r2SCAN predicts that an As atom occupying a Te lattice site in zinc blende magnesium telluride (1 in 16) has an a-axis length of 6.438 Å, a ⟨d_NN⟩ (dopant site, 4-fold coordination) of 2.589 Å and a volume change per atom of -1.262 %.
r2SCAN predicts that Zr5Pb3O (P63/mcm) has an a-axis length of 8.554 Å and a cell length c of 5.828 Å.
HSE06 gives MgAuInTe3 (P1) an a-axis length of 4.585 Å, a unit-cell edge length b of 6.424 Å, a cell length c of 7.870 Å, a D_calc of 5.948 g/cm³, a mean NN distance of 2.761 Å and an average distance d_avg from Au to the 4 nearest atoms of 2.755 Å.
r2SCAN predicts that InAl2As2Sb (Cm) has an a-axis length of 13.95 Å, a unit-cell edge length b of 4.228 Å, a cell length c of 5.986 Å, a D_calc of 4.572 g/cm³, a mean NN distance of 2.520 Å and an average distance d_avg from Al to the 4 nearest atoms of 2.542 Å.
r2SCAN predicts that Ta4NbC4 (I4/m) has an a-axis length of 6.994 Å and a cell length c of 4.474 Å.
r2SCAN gives a Pt atom occupying a Rh lattice site in TaRhCu4 (F-43m) (1 in 4) an a-axis length of 6.715 Å, a ⟨d_NN⟩ (dopant site, 16-fold coordination) of 2.824 Å and a volume change per atom of 0.379 %.
r2SCAN gives CdSeO4 (Pmn21) an a-axis length of 6.620 Å, a unit-cell edge length b of 4.954 Å, a cell length c of 4.981 Å, a D_calc of 5.192 g/cm³, a mean NN distance of 1.753 Å and a minimum interatomic distance of 1.640 Å.
r2SCAN+D3(BJ) predicts that an Au atom occupying a Ga lattice site (site 1 of 2) in γ-gallium selenide (R3m) (1 in 14) has an a-axis length of 3.801 Å, a cell length c of 23.54 Å, a ⟨d_NN⟩ (dopant site, 4-fold coordination) of 2.514 Å and a volume change per atom of 0.038 %.
HSE06 predicts that Rb3NbSe3Te (R3m) has an a-axis length of 11.41 Å and a cell length c of 8.222 Å.
PBEsol gives Sn substituting for Nb in GdNbO4 (C2/c) (1 in 4) an a-axis length of 7.122 Å, a unit-cell edge length b of 11.00 Å, a cell length c of 5.125 Å, a ⟨d_NN⟩ (dopant site, 4-fold coordination) of 1.995 Å and a volume change per atom of 0.714 %.
PBEsol gives Mg4Pt2PdIn (C2/m) an a-axis length of 7.846 Å, a unit-cell edge length b of 4.540 Å, a cell length c of 7.917 Å, a D_calc of 8.839 g/cm³, a mean NN distance of 2.704 Å and an average distance d_avg from In to the 14 nearest atoms of 2.999 Å.
r2SCAN gives Sr12Y6CdAg11 (Amm2) an a-axis length of 14.28 Å, a unit-cell edge length b of 11.57 Å and a cell length c of 11.53 Å.
r2SCAN gives Zn substituting for Ca in CaCu2O3 (Pmmn) (1 in 8) an a-axis length of 4.039 Å, a unit-cell edge length b of 10.05 Å, a cell length c of 3.507 Å, a ⟨d_NN⟩ (dopant site, 6-fold coordination) of 2.213 Å and a volume change per atom of -2.386 %.
r2SCAN gives AgSnSi2Te4 (P2/m) an a-axis length of 7.183 Å, a unit-cell edge length b of 4.153 Å, a cell length c of 7.391 Å, a D_calc of 6.314 g/cm³, a mean NN distance of 2.912 Å and an average distance d_avg from Si to the 6 nearest atoms of 2.885 Å.
PBEsol predicts that an Er atom occupying an Y lattice site in hexagonal delafossite YCuO2 (1 in 8) has an a-axis length of 3.513 Å, a cell length c of 11.25 Å, a ⟨d_NN⟩ (dopant site, 6-fold coordination) of 2.267 Å and a volume change per atom of -0.157 %.
HSE06+D3 predicts that TaO2I (Cmcm) has an a-axis length of 3.836 Å, a unit-cell edge length b of 21.38 Å, a cell length c of 3.770 Å, a D_calc of 7.302 g/cm³, a mean NN distance of 2.203 Å and an average spacing between adjacent layers of 10.69 Å.
r2SCAN+D3(BJ) gives a Ge atom occupying a Bi lattice site in demicheleite-(Cl) (bismuth sulfochloride) (1 in 8) an a-axis length of 7.816 Å, a unit-cell edge length b of 3.970 Å, a cell length c of 9.888 Å, a ⟨d_NN⟩ (dopant site, 5-fold coordination) of 2.684 Å and a volume change per atom of -0.586 %.
r2SCAN predicts that a Zn atom occupying a Ga lattice site in Sr2ScGaO5 (Cm) (1 in 4) has an a-axis length of 8.237 Å, a unit-cell edge length b of 15.21 Å, a cell length c of 5.704 Å, a ⟨d_NN⟩ (dopant site, 4-fold coordination) of 1.953 Å and a volume change per atom of 0.319 %.
r2SCAN gives a Ru atom occupying a Si lattice site in pyrite-type SiN2 (1 in 16) an a-axis length of 4.470 Å, a ⟨d_NN⟩ (dopant site, 6-fold coordination) of 2.005 Å and a volume change per atom of 2.064 %.
r2SCAN gives a W atom occupying a Ta lattice site (site 1 of 2) in ZrTa3C4 (C2/m) (8.33% W) an a-axis length of 10.59 Å, a unit-cell edge length b of 3.190 Å, a cell length c of 5.534 Å, a ⟨d_NN⟩ (dopant site, 6-fold coordination) of 2.254 Å and a volume change per atom of -0.430 %.
r2SCAN+rVV10 predicts that NbW3Se5Te3 (P3m1) has an a-axis length of 3.395 Å and a cell length c of 27.37 Å.
r2SCAN predicts that SrRhZnIn (R3m) has an a-axis length of 4.406 Å, a cell length c of 17.38 Å, a D_calc of 6.323 g/cm³, a mean NN distance of 2.799 Å and a minimum interatomic distance of 2.548 Å.
r2SCAN predicts that an Ag atom occupying a Na lattice site (site 1 of 2) in Na2PbCdCl6 (R3) (1 in 8) has an a-axis length of 6.987 Å, a cell length c of 18.82 Å, a ⟨d_NN⟩ (dopant site, 6-fold coordination) of 2.783 Å and a volume change per atom of -0.297 %.
r2SCAN gives AcCN2F (P21/m) an a-axis length of 5.453 Å, a unit-cell edge length b of 4.158 Å, a cell length c of 6.684 Å, a D_calc of 6.482 g/cm³, a mean NN distance of 1.736 Å and a conventional-cell β of 104.7 °.
r2SCAN predicts that a Cu atom occupying a Pd lattice site in PdNi4AlP (P4/mmm) (1 in 4) has an a-axis length of 3.618 Å, a cell length c of 6.299 Å, a ⟨d_NN⟩ (dopant site, 12-fold coordination) of 2.561 Å and a volume change per atom of -0.909 %.
r2SCAN+D3(BJ) gives a P atom occupying a S lattice site (site 6 of 7) in NbW3S7Se (P3m1) (1 in 21) an a-axis length of 3.232 Å, a cell length c of 24.56 Å, a ⟨d_NN⟩ (dopant site, 3-fold coordination) of 2.416 Å and a volume change per atom of -0.132 %.
PBEsol gives Zn substituting for Co (12-fold site) in Co4N (Pm-3m) (1 in 32) an a-axis length of 3.673 Å, a ⟨d_NN⟩ (dopant site, 12-fold coordination) of 2.650 Å and a volume change per atom of 0.233 %.
r2SCAN gives W7Mo5 (C2/m) an a-axis length of 13.41 Å, a unit-cell edge length b of 3.161 Å, a cell length c of 8.939 Å, a D_calc of 15.48 g/cm³, a mean NN distance of 2.735 Å and a conventional-cell β of 90.02 °.
r2SCAN predicts that Br substituting for Se (site 3 of 3) in Mg2Zn4S3Se3 (Pm) (1 in 6) has an a-axis length of 6.974 Å, a unit-cell edge length b of 4.024 Å, a cell length c of 9.740 Å, a ⟨d_NN⟩ (dopant site, 4-fold coordination) of 2.731 Å and a volume change per atom of 2.639 %.
r2SCAN+D3(BJ) predicts that P substituting for S (site 1 of 2) in AsS (P212121) (1 in 16) has an a-axis length of 5.507 Å, a unit-cell edge length b of 8.387 Å, a cell length c of 9.571 Å, a ⟨d_NN⟩ (dopant site, 2-fold coordination) of 2.316 Å and a volume change per atom of -0.356 %.
r2SCAN predicts that Mg8LaAg4 (I4/mmm) has an a-axis length of 9.906 Å and a cell length c of 5.606 Å.
r2SCAN gives BaGa3Si (I4mm) an a-axis length of 4.645 Å and a cell length c of 10.15 Å.